Calculated properties

A surface Si atom (bonded to 3 Si, and to Si of the adsorbate; 1.5 Å below the adsorbate-free surface's top heavy atom) beside reacted SiCl2 (turned into Cl2HOSi (with OH from the slab, on Si)) on Si(100)-(2×1) with every dimer capped by one OH and one H, the OH groups aligned on one side of the row (adsorption density 0.85 nm⁻²) was studied in r2SCAN+rVV10 (remark: the surface is metastable, as it has a lower form; other products may be lower), where its minimum bond distance r_min(Si–Si) equals 2.36 Å, its d_max(Si–Si) equals 2.41 Å and its d(Si–Si) to the adsorbate equals 2.34 Å.